Simulation summary

(101)-oriented α-cristobalite SiO2 with a single-silanol surface concentration of 4.9 × 10¹⁴ cm⁻², O atom (in C9H17HfN2O3; bonded to 2 O) of the adsorbed product of the step O-Hf(C5H5)(NMe2)2* + O3 → O-Hf(C5H5)(NMe2)(NMeCH2-OOOH)* (earlier: HfCp(NMe2)3 binds at O-H and loses NMe2 as HNMe2), surface coverage 0.61 nm⁻² | r2SCAN+rVV10 (remark: the product may have lower forms) | shortest bond length O-O: 1.43 Å | longest bond length O-O: 1.44 Å | height above the adsorbate-free surface's top heavy atom: 1.1 Å
InGaZnO4 in the amorphous phase, In atom (bonded to 6 O; 3.42 Å from the defect) at interstitial H (charge -1; as H on metal; nearest metals Zn at 1.7 Å, Ga at 1.7 Å, Ga at 3.1 Å, In at 3.4 Å and In at 3.4 Å) | r2SCAN meta-GGA (remark: such values missed their lab check, which had only other elements; a learned potential made the glass; usually not the lowest form at this charge; includes a lasting rearrangement of the glass; the sign means little, as η is near 1) | quadrupole coupling C_Q of ¹¹⁵In: -314 MHz | field-gradient asymmetry η: 0.94